First-principles data

| Compound | Symmetry | System | Theory | Remark | Result |
|---|---|---|---|---|---|
| Hg3 Mg1 Sr2 | Cm | at the lattice parameters of Sr₂MgIn₃ | HSE06 | - | density of states within about 0.2 eV of the Fermi energy 0.623 states/eV per atom |
| Bi1 Mg1 Ta1 | P4/nmm | - | SG4 | - | density of states within about 0.2 eV of the Fermi energy 0.779 states/eV per atom |
| As3 Pd4 Sr2 | I4̄m2 | at p = 6 GPa | LDA | - | density of states within about 0.2 eV of the Fermi energy 0.474 states/eV per atom |
| MnNi3Al2 | P4/mmm | - | SCAN | - | density of states within about 0.2 eV of the Fermi energy 0.503 states/eV per atom; spin polarization near the Fermi level -29.26 %; largest local spin magnetic moment μ_spin 3.639 μ_B |
| LaFe2Sn | P63/mmc | - | AM05 | - | density of states within about 0.2 eV of the Fermi energy 0.963 states/eV per atom; spin polarization near the Fermi level -18.25 %; largest local spin magnetic moment μ_spin 1.821 μ_B |
| C2 Ti3 | R3̄m | at p = 5 GPa | PBEsol | - | density of states within about 0.2 eV of the Fermi energy 0.446 states/eV per atom |
| Al4 Ir2 Mn1 | R3̄m | - | BEEF-vdW | - | density of states within about 0.2 eV of the Fermi energy 0.320 states/eV per atom; spin polarization near the Fermi level -21.77 %; largest local spin magnetic moment μ_spin 3.154 μ_B |
| Au4 Mo1 | I4/m | - | r²SCAN | - | density of states within about 0.2 eV of the Fermi energy 1.016 states/eV per atom |
| Ga1 Mn1 Ni6 | P4/mmm | -0.8% [001] uniaxial strain | rMS-RPBEl | - | density of states within about 0.2 eV of the Fermi energy 0.588 states/eV per atom; spin polarization near the Fermi level -20.73 %; largest local spin magnetic moment μ_spin 3.406 μ_B |
| Cu4 Mo1 Ti5 | P4/mmm | at the lattice parameters of Ti₅MoRu₄ | HSE06 | - | density of states within about 0.2 eV of the Fermi energy 0.543 states/eV per atom; spin polarization near the Fermi level -7.84 %; largest local spin magnetic moment μ_spin 0.998 μ_B |
| Al1 Co2 Mn1 | Fm3̄m | (001) in-plane biaxial strain of -0.75% | PBEsol+SOC | - | density of states within about 0.2 eV of the Fermi energy 0.522 states/eV per atom; largest local spin magnetic moment μ_spin 2.593 μ_B; largest orbital moment magnitude on any atom 0.015 μ_B |
| NbSn2Se6 | C2/m | at 0.5 GPa | r2SCAN+D3(BJ) | - | density of states within about 0.2 eV of the Fermi energy 0.202 states/eV per atom |
| Nb3 Se2 | I4/mmm | (001) in-plane biaxial strain of +3% | SCAN | - | density of states within about 0.2 eV of the Fermi energy 0.446 states/eV per atom |
| Mn4 Ni1 Pt4 | I4/mmm | - | HSE06 | not the ground state | density of states within about 0.2 eV of the Fermi energy 0.380 states/eV per atom; spin polarization near the Fermi level -34.83 %; largest local spin magnetic moment μ_spin 4.139 μ_B |
| O2 Se1 Tm2 | P3̄m1 | - | LDA (VWN) | - | density of states within about 0.2 eV of the Fermi energy 4.518 states/eV per atom; spin polarization near the Fermi level -96.24 %; largest local spin magnetic moment μ_spin 1.701 μ_B |
| Hf4InGaN2 | P-6m2 | - | SCAN | - | density of states within about 0.2 eV of the Fermi energy 0.293 states/eV per atom |
| Al2 Cu1 Ti2 | R3m | -1% [0001] uniaxial strain | BEEF-vdW | - | density of states within about 0.2 eV of the Fermi energy 0.786 states/eV per atom |
| Cu1 Mo2 Ti1 | P4mm | - | LDA | - | density of states within about 0.2 eV of the Fermi energy 0.881 states/eV per atom; average band velocity magnitude at E_F 2.582 10⁵ m/s |
| Pu2Pt2Ge | P4/mbm | - | PBEsol+SOC | not the ground state | density of states within about 0.2 eV of the Fermi energy 2.456 states/eV per atom; largest local spin magnetic moment μ_spin 4.485 μ_B; largest orbital moment magnitude on any atom 2.491 μ_B |
| Co2Ga3 | P-3m1 | +1% uniaxial strain along [0001] | vdW-DF-cx | - | density of states within about 0.2 eV of the Fermi energy 0.834 states/eV per atom |
| Ga2 La1 Zn4 | Cmmm | - | PBEsol+D3(BJ) | - | density of states within about 0.2 eV of the Fermi energy 0.332 states/eV per atom |
| Fe1 Ge2 | I4/mcm | +3% [100] uniaxial strain | PBEsol | doubtful: the average over energy may be far from the value at the Fermi level itself, and can even change the other way | density of states within about 0.2 eV of the Fermi energy 0.480 states/eV per atom |
| Co4 Mn3 Si1 | I4/mmm | - | r2SCAN+rVV10 | - | density of states within about 0.2 eV of the Fermi energy 0.513 states/eV per atom; spin polarization near the Fermi level 94.05 %; largest local spin magnetic moment μ_spin 3.179 μ_B |
| Gd2CuO4 | I4/mmm | - | N12 | - | density of states within about 0.2 eV of the Fermi energy 0.104 states/eV per atom; spin polarization near the Fermi level 2.15 %; largest local spin magnetic moment μ_spin 6.733 μ_B |